{"compound": "strontium niobium oxide Sr4Nb2O9", "space_group": "P6_3/m", "system": "vacancy on the O sublattice, on the 12i (0.08, 0.35, 0.6) site", "method": "HSE06", "remark": "further charges may be stable", "E(+/2+) - E_VBM [eV]": 3.28, "E_CBM - E(+/2+) [eV]": 2.13, "E(0/+) - E_VBM [eV]": 3.74, "E_CBM - E(0/+) [eV]": 1.67}
{"compound": "4H-SiC", "space_group": "P63mc", "system": "Al on Si's site next to Si on C's site", "method": "HSE06", "remark": "Al_Si–Si_C(+4) may not be converged", "E(+/4+) - E_VBM [eV]": 0.12, "E_CBM - E(+/4+) [eV]": 3.02}